clean (001) face of HfO2 in the monoclinic phase, surface Hf atom (bonded to 5 O, and to Cl of the adsorbate; 0.8 Å below the adsorbate-free surface's top heavy atom; one of 2 alike) beside intact adsorbed TiCl4, coverage 0.95 per nm² / HSE06 ΔSCF on r2SCAN+rVV10 geometries (remark: its lab check passed, but had no case like this; the surface is metastable, as it has a lower form; its calibration, in a metal, may not carry over; at best metastable, as a reacted form is lower; less sure for a transition metal in a compound) / core-level Hf 4f7/2 binding energy (from the vacuum level of the adsorbate-free surface, calibrated to one measured line): 22.07 eV